| Compound | Symmetry | System | Method | Remark | Result |
|---|---|---|---|---|---|
| elementary step Si3H8(ads) → SiH3SiH2SiH2(ads) + H(ads) on CsCl-structured RuSi(110) terminated by both Ru and Si, at a trimethylenemethane precoverage of 2.1 nm⁻² | - | 0.97 nm² cell, tmm: trimethylenemethane | RPBE//rev-vdW-DF2 | the surface itself rearranges; an adsorbate has partly split | reverse barrier referenced to the products adsorbed separately 1.55 eV |
| monoclinic ZrO2 | P21/c | Mg on Zr's site next to Si on Zr's site, charge -2, C1 symmetry, local vibrational mode: the 3rd highest of 3, mainly a stretch of O-Si | RPBE at r2SCAN's lattice | its lab check passed, but had no case like this; the structure may be metastable in r2SCAN | harmonic vibrational frequency 842 cm^-1 |
| S-decorated V_As near the interface between Al2O3 and cation-terminated In0.5Ga0.5As(001) | - | depth 2.0 Å in In0.5Ga0.5As from interface 1, upper cation-terminated In0.5Ga0.5As(001)/Al2O3 interface | r2SCAN | one site in one model; one charge is only metastable; the same calculation in HSE06 missed its lab check | +1/0 CTL relative to the In0.5Ga0.5As VBM 1.15 eV; +1/-1 CTL relative to the In0.5Ga0.5As VBM 1.07 eV; 0/-1 CTL relative to the In0.5Ga0.5As VBM 1.00 eV |
| tetragonal PbTiO3 | P4mm | Ir on Pb's site | r2SCAN with HSE06 band edges | - | most positive thermodynamically stable charge state 3 e; lowest charge state that is stable -1 e |
| (101) surface of α-cristobalite SiO2 with a single-silanol density of 4.9 nm⁻² | - | C atom (in C4H10AlO3; bonded to 3 H and C; one of 2 alike) of the adsorbed product of the step O-AlEt2* + O3 → O-AlEt(OOOEt)* (earlier: AlEt3 monomer binds at O-H and loses Et as C2H6), coverage 0.61 × 10¹⁴ cm⁻² | r2SCAN on r2SCAN+rVV10 geometries | the product may have lower forms | Bader atomic charge q(C) in the electronic ground state 0.07 e; final-state partial charge on C from Bader analysis, including the charge of the core hole -1.05 e; adsorbate Bader electron gain in the core-hole state (overstates charge transfer) 0.07; range of initial-state C 1s core-level shifts among like atoms (max − min) 0.10 eV |
| gaseous Co(CO)2(NO)(PMe3)⁺ | - | doublet, cation of: dicarbonyl(nitrosyl)(trimethylphosphine)cobalt | ωB97X-D3(BJ) | - | Hirshfeld spin population of the NO ligand -0.63; PMe3 Hirshfeld spin population 0.02 |
| gas-phase dissociative ionization e⁻ + Pt(CO)2(py) → Pt(CO)(py) + CO⁺ + 2 e⁻ | - | py: pyridine | PBE0-D3(BJ)//ωB97X-D3(BJ) | not checked against measurements | reaction threshold energy from thermochemistry at 0 K 14.75 eV |
| reaction 1/2 [Cu(iPr-amd)]2(g) + 2 Al(CH3)3(g) → CuAl(s) + Al(iPr-amd)(CH3)2(g) + 1/2 CH2CCH2(g) + 5/2 CH4(g) | - | iPr-amd: N,N'-diisopropylacetamidinate | RPBE//rev-vdW-DF2 | this method missed its lab check, putting depositions too far uphill | ΔEel for the reaction -2.70 eV; reaction free energy at 200 °C with each gas at 1 bar -3.21 eV; reaction free energy at 300 °C with each gas at 1 bar -3.31 eV; reaction free energy at 400 °C with each gas at 1 bar -3.41 eV |
| sapphire (aluminium oxide) | - | substitutional Ta impurity at the Al site (TaAl), total magnetic moment 1 μB for q = -3 and 0 μB for q = -4, metastable configuration at q = -4 | HSE06 | one charge is never the lowest (negative U); such barriers missed their lab check, and real ones can be far lower | Eb,n (classical, CC diagram, q = -3 before capture) 0.30 eV; Marcus electron-capture barrier, q = -3 0.30 eV |
| zinc-blende InSb | F-43m | Pd on In's site | r2SCAN+rVV10 | this charge state isn't settled | Bader charge of the Pd atom in charge state -2 -0.48 e |
| sinoite (disilicon dinitride oxide) | - | substitutional B impurity at the Si site complexed with a substitutional Al impurity at the Si site (BSi–AlSi), charge +1, spin 3/2, about C1 symmetry, nucleus: N with 1 B at 1.66 Å and 2 Si at 1.81 to 1.82 Å, 2.58 Å from the atom with the most spin | DD-PBE0 on HSE06 geometries | - | isotropic part of the nitrogen-14 hyperfine tensor 11.8 MHz; ¹⁴N anisotropic hyperfine constant b (A∥ = a + 2b) 12.8 MHz; ¹⁴N NQCC 3.97 MHz; ∫(ρ↑ − ρ↓) dV over the atom's Voronoi cell 0.827 electrons |
| amorphous ternary oxide containing gallium and zinc in a mole ratio of 2 to 1 | - | O atom (bonded to 2 Ga and 1 Zn; 3.46 Å from the defect) at an O vacancy holding one H (charge -1; as H on metal; the missing O was bonded to 2 Ga and 1 Zn; nearest metals Ga at 1.4 Å, Zn at 1.8 Å, Ga at 2.2 Å, Ga at 3.1 Å and Ga at 3.2 Å) | HSE06 on r2SCAN geometries | such values missed their lab check; a learned potential made the glass; metals trap two of the electrons | ¹⁷O quadrupolar coupling constant C_Q 5.08 MHz |
| Al4Sb3As | P-43m | Rh on Al's site, an ordered alloy | HSE06 | a lower state may be missing | zero-phonon transition energy for hole capture by the q = -1 defect 0.93 eV; structural relaxation energy after a defect of charge -1 captures a hole 0.12 eV; mean energy of the phonons coupled to hole capture by a centre of charge -1 30 meV; classical energy barrier for hole capture by multiphonon emission at charge -1 1.29 eV; luminescence peak if a centre of charge -1 captures a hole radiatively 0.80 eV; photoluminescence linewidth at 300 K for recombination of a valence-band hole with the defect in charge state -1 0.20 eV |
| Rh (metallic rhodium) | Fm-3m | cleavage along a (111) plane doped with W at Rh sites, W coverage 4.0 atoms nm⁻² or 1 per 4 primitive 1×1 cells, no net cell charge, cleavage through a 2.19 Å interlayer gap | r2SCAN | not checked against measurements; r2SCAN probably overstates the clean faces' magnetism | W_sep(with W) − W_sep(pure) per W atom for rigid cleavage 0.77 eV; maximum traction under rigid separation 37.5 GPa; relative change in peak traction with respect to the pure crystal 8.6 % |
| clean InP(110) surface | - | reaction Mg (adatom) + In (top layer) → Mg (top layer) + In (adatom) (incorporation of an adatom), periodic surface cell, 1.47 nm² | r2SCAN+rVV10 | not checked against measurements | E_inc (negative = favorable) -0.72 eV |
| SiH3Cl adsorbed on silicon-terminated NiSi2(111) after deposition of 15.6 at./nm² of silicon | - | cell cross-section 1.15 nm^2 | optB88-vdW//rev-vdW-DF2 | the same calculation in rev-vdW-DF2 missed its lab check on clean surfaces | binding energy to the surface (negative if bound) -0.32 eV; change in E_ads with respect to the pristine surface (positive = less strongly bound) 0.04 eV |
| non-crystalline Ga2O3 | - | O atom (bonded to 3 Ga; 2.76 Å from the defect) at an O vacancy (charge +2; the missing O was bonded to 3 Ga; nearest metals Ga at 1.7 Å, Ga at 2.0 Å, Ga at 2.8 Å, Ga at 3.3 Å and Ga at 3.3 Å) | HSE06 on r2SCAN geometries | such values missed their lab check; a learned potential made the glass; includes a lasting rearrangement of the glass | ¹⁷O quadrupolar coupling constant C_Q 4.17 MHz |
| hydroxylated monoclinic HfO2(001), 7.6 bridging OH groups per square nanometre | - | recoil ejection of Hf from the surface, kick along the outward normal to the Hf atom, which has 6 Hf-O bonds to the surface and lies 1.70 Å below the highest atom, 1.06 nm² cell at 0 K, one trajectory after a recoil of 12.63 eV, the departing fragment being the kicked atoms with any ligands that hung on them, less any that have broken away | r2SCAN molecular dynamics | may be off, as the trajectory didn't conserve energy well | total on-site magnetic moment of the departing fragment's atoms at 199.25 fs 0.00 Bohr magnetons; total on-site magnetic moment of the departing fragment's atoms at 249.91 fs 0.00 Bohr magnetons; total on-site magnetic moment of the departing fragment's atoms at 318.91 fs 0.00 Bohr magnetons; total on-site magnetic moment of the departing fragment's atoms at 383.41 fs 0.00 Bohr magnetons; total on-site magnetic moment of the departing fragment's atoms at 449.41 fs 0.00 Bohr magnetons; total on-site magnetic moment of the departing fragment's atoms at 528.91 fs 0.00 Bohr magnetons |
| C (carbon) | Fd-3m | substitutional Na (NaC), total magnetic moment 2 μB for q = +1 and 3 μB for q = 0, metastable configuration at q = +1 | HISS | may be a broken-symmetry spin state; this method missed its lab check | transition level ε(0/+) measured from the VBM 2.00 eV; transition level ε(0/+) measured down from the CBM 4.02 eV |
| gaseous tetrakis(isocyanato)silane (Si(NCO)4) | - | Si atom (bonded to 4 N), isolated-molecule calculation | all-electron r2SCAN ΔSCF on r2SCAN+rVV10 geometries | - | Si 2p3/2 chemical shift referenced to the silicon atom bonded to 4 H in the free SiH4 molecule 2.40 eV |
| a free-standing (111) film of 6 cation layers cut from monoclinic (P21/c) Hf0.5Zr0.5O2 | - | Hf and Zr in alternate planes, bare, doped with 1 Ge for Hf per 49 Å² cell, dopants in the outermost cation layer | r2SCAN+rVV10 | this method missed its lab check; includes a lasting rearrangement of the host | Ge segregation energy from the middle of the slab, negative values favourable -0.912 eV per Ge |
| (0001) face of beta-Si3N4 with surface densities of 6.0 nm⁻² F and 6.0 nm⁻² NH | - | surface Si atom (bonded to F and 2 N, and to O of the adsorbate; 1.1 Å below the adsorbate-free surface's top heavy atom) beside adsorbed atomic O, coverage 0.67 × 10¹⁴ cm⁻² | HSE06 ΔSCF on r2SCAN+rVV10 geometries | its lab check passed, but had no case like this; a bond of the surface opens | Si 2p3/2 BE (vs. E_vac of the adsorbate-free surface, one-point calibration to experiment) 107.80 eV; Si 2p3/2 relative binding energy (substrate line set to zero) 0.94 eV |
| Ru(10-10) with 1.1×10¹⁴ cm⁻² Br adsorbed on the terrace | - | etch step *RuBr + *Br → RuBr2(g) (the Ru is an adatom, and takes Br from the terrace), 0.92 nm^2 surface supercell | RPBE//r2SCAN+rVV10 | not checked against measurements; a structure isn't fully relaxed; its electronic state is in doubt; r2SCAN+rVV10's magnetism here may be an artefact; the open-shell product is less sure | desorption energy of the product molecule 4.92 eV |
| the gas-phase dissociation WOCl4(thf)⁺ → WOCl3(thf)⁺ + Cl | - | thf: tetrahydrofuran | ωB97M-V//ωB97X-D3(BJ) | not checked against measurements | dissociation energy (T = 0 K) 0.47 eV |
| amorphous ternary oxide containing indium and gallium in a mole ratio of 1 to 2 | - | O atom (bonded to 2 In and 1 Ga; 3.47 Å from the defect) at an O vacancy (charge 0; the missing O was bonded to 2 In and 1 Ga; nearest metals Ga at 1.6 Å, In at 1.7 Å, In at 2.7 Å, In at 2.9 Å and Ga at 3.4 Å) | r2SCAN | not checked against measurements; a learned potential made the glass; with the core hole its sign may differ | initial-state O 1s core-level binding energy shift relative to the O average in the defect-free film 0.04 eV; initial-state chemical shift of the O 1s XPS binding energy from the same atom's defect-free value -0.23 eV |
| dissociation of adsorbed SiH3CH3 into adsorbed SiH2CH3 and H on the I-covered, Si-terminated TaSi2(10-12) surface (6.5 I nm⁻²) | - | cell cross-section 1.53 nm^2 | r2SCAN+rVV10//rev-vdW-DF2 | the same calculation in rev-vdW-DF2 missed its lab check on clean surfaces' barriers; an adsorbed state may be short-lived; the surface itself rearranges; the barrier may be far too high, as the path may not begin at the reactant's lowest pose; the layer rearranges into a higher form than its reference, and a lower one may exist; the search may have missed a lower arrangement of the layer; the barrier may be far too high, as the top wasn't joined to the reactant; getting through the layer probably has a higher barrier; no saddle, as the path falls straight to the products | energy of the highest point on the proposed reaction path with respect to the isolated adsorbed products 0.70 eV |
| cubic yttrium(III) oxide | - | H interstitial defect complexed with a substitutional Zr impurity at the Y site (H(i)–Zr(Y)), charge 0, on the Y site with 6 O at 2.28 Å, atom: Y with 6 O at 2.23 to 2.43 Å and 1 H at 2.28 Å, 2.3 Å from the defect | r2SCAN | - | ground-state q_Bader(Y) 2.19 e; change in Y Bader charge relative to the perfect crystal -0.01 e |
| Al3Ni2 | P-3m1 | substitutional In impurity at the Ni site (InNi), rich limits from the elemental reference phases or the onset of spontaneous vacancy formation, neglecting secondary compound phases | PBEsol on r2SCAN geometries | not checked against measurements | In impurity formation energy in the Ni-rich limit, referenced to bulk In 2.84 eV; In impurity formation energy in the Al-rich limit, referenced to bulk In 1.29 eV |
| B1 magnesium monoxide | - | H interstitial defect complexed with a substitutional N impurity at the O site (H(i)–N(O)), spin-1/2 center with charge +1, near-Cs symmetry | PBEsol on HSE06 geometries | - | combined contribution of all hydrogen atoms to the net spin magnetisation 0.03 electrons; combined contribution of all magnesium atoms to the net spin magnetisation 0.01 electrons; combined contribution of all nitrogen atoms to the net spin magnetisation 0.49 electrons; combined contribution of all oxygen atoms to the net spin magnetisation 0.47 electrons |
| MoI* dissociation to Mo* and I* on the Si-terminated Mo5Si3(110) surface | - | - | harmonic transition-state theory on optB88-vdW//rev-vdW-DF2 | the same calculation in rev-vdW-DF2 missed its lab check on barriers | lg(k_fwd/s⁻¹) at 200 °C 0.5; lg(k_fwd/s⁻¹) at 300 °C 2.6; lg(k_fwd/s⁻¹) at 400 °C 4.1; lg(k_rev/s⁻¹) at 300 °C, site-normalised, unit coverages 7.5 |
| Aurivillius-phase strontium bismuth tantalum oxide | Cmc2_1 | substitutional Gd impurity at the Ta site (GdTa) | HSE06 | a further charge may be stable | most positive thermodynamically stable charge state 0.00 e; lowest charge state that is stable -2 e |
| the reaction Ti(N(CH3)2)2Cl2* → Ti(N(CH3)2)Cl2* + N(CH3)2* on Al-terminated γ-TiAl(110) precovered with 7.3 Cl per nm² | - | 1.37 nm² cell | RPBE//rev-vdW-DF2 | the surface itself rearranges; the layer rearranges into a lower form than its reference; the layer has a lower arrangement that the search missed; counts from the reactant's rearranged layer; the top may be too high, as its layer is in a higher form than the reactant's; the search may have missed a lower arrangement of the layer; may include a further rebuilding of the surface; the layer is metastable; the reactant is unbound in this method, so this means little | barrier height from the adsorbed reactant to the transition state 2.83 eV |